Calculations on tetragonal KBaCu2Te4 (I4mm, no. 107) (wavelength: 633, thickness: 10) with PBEsol, from the optical spectrum yield a Drude plasma energy ħω_p of 4.79 eV.

Calculations on hexagonal Zr10Sn3Bi3 (P-62m, no. 189) with r2SCAN+rVV10, from the optical spectrum yield a Drude plasma energy ħω_p of 2.37 eV.

With r2SCAN, from the optical spectrum, we obtain for orthorhombic HfTa3Si2 (Fmm2, no. 42) a Drude plasma energy ħω_p of 3.89 eV.

Calculations on tetragonal ordered Zr0.8Ti0.2N (I4/m, no. 87) with r2SCAN, from the optical spectrum yield a Drude plasma energy ħω_p of 7.57 eV.

With r2SCAN, from the optical spectrum, we obtain for PrPdGa3 (I-4m2) a Drude plasma energy ħω_p of 5.16 eV.

Calculations on tetragonal Nb7Mo5 (P4/mmm, no. 123) with r2SCAN, from the optical spectrum yield a Drude plasma energy ħω_p of 7.36 eV.

Calculations on tetragonal Ti5In2Sb (I4/mcm, no. 140) (wavelength: 633, thickness: 10) with r2SCAN, from the optical spectrum yield a Drude plasma energy ħω_p of 1.69 eV.

Calculations on tetragonal Y2BiO2 (I4/mmm, no. 139) (wavelength: 633, thickness: 10) with PBEsol, from the optical spectrum yield a Drude plasma energy ħω_p of 4.71 eV.